Simulation summary

Q: What does HSE06 hybrid DFT give for Mn$_{\mathrm{Ga}}$–Ca$_{\mathrm{Ga}}$ in wurtzite GaN [P6$_{3}$mc, #186] (charge -1, spin 2, about Cs symmetry, nucleus: Ga with 4 N at 1.91 to 1.97 Å, 3.22 Å from the atom with the most spin, mean of 2 alike) (remark: the sign means little, as η is near 1)?
A: The ⁶⁹Ga quadrupole coupling constant is 9.98 MHz and the quadrupole asymmetry parameter is 0.94.